SCAN gives NaNbO2 in R-3m a DOS within ~0.2 eV of EF of 0.339 states/eV per atom.
r²SCAN predicts that GeSi3C6 in R3m, rhombohedral has a DOS within ~0.2 eV of EF of 0.157 states/eV per atom.
GGA-PBEsol gives face-centered cubic W a DOS within ~0.2 eV of EF of 1.255 states/eV per atom and an average Fermi velocity of 4.856 10⁵ m/s.
GGA-PBEsol predicts that AlIn2GaAs2Bi2 in Pmm2, orthorhombic (on the lattice of AlIn2GaAs2Sb2) (remark: doubtful) has a DOS within ~0.2 eV of EF of 0.030 states/eV per atom.